Q: What does hybrid DFT (HSE06) give for Bi2O2S (P-3m1, No. 164)?
A: The theoretical electronic band gap is 2.40 eV.

Q: What does DFT (r2SCAN) give for YTiRuAg (P4mm)?
A: The theoretical electronic band gap is 0.00 eV.

Task: estimate the hybrid DFT (HSE06) result for Ba3SiS4O (R3m, No. 160).
Answer: theoretical electronic band gap 3.95 eV

Q: What does revTPSS give for TiMo3 (Fm-3m)?
A: The theoretical electronic band gap is 0.00 eV.